DFT results

crystal	case	functional	remark	⁷¹Ga quadrupole coupling constant (C_Q) [MHz]	quadrupole asymmetry parameter η
amorphous InGaZnO4 of low density (5.24 g/cm³)	Ga atom (bonded to 4 O; 3.34 Å from the defect) at interstitial H (charge -1; as H on metal; nearest metals Zn at 1.6 Å, In at 2.0 Å, Ga at 2.9 Å, Ga at 3.1 Å and In at 3.3 Å)	r²SCAN	such values missed their lab check; a learned potential made the glass; usually not the lowest form at this charge	-19.4	0.58